Q: What does PBEsol give for SnPbGe2 in Pmc2_1, #26 (-1.6% biaxial strain in the (001) plane)?
A: The density of electronic states g(E) within roughly 0.2 eV on either side of the Fermi level is 0.112 states/eV per atom, the strain energy is 5.225 meV atom⁻¹ and the average of the two in-plane principal stresses (tension taken as positive) is -1.780 GPa.

Q: What does r2SCAN give for Cu6In2N in Fm-3m, #225 (on the lattice of Ni6In2N)?
A: The density of electronic states g(E) within roughly 0.2 eV on either side of the Fermi level is 0.459 states/eV per atom.

Task: estimate the LDA result for Pt5Zn3 in R-3m, #166.
Answer: density of electronic states g(E) within roughly 0.2 eV on either side of the Fermi level 0.437 states/eV per atom

Q: What does HSE06 give for TiCo2Si in Fm-3m?
A: The density of electronic states g(E) within roughly 0.2 eV on either side of the Fermi level is 0.129 states/eV per atom, the spin polarization near EF is 100 % and the largest atomic spin magnetic moment is 1.385 Bohr magnetons.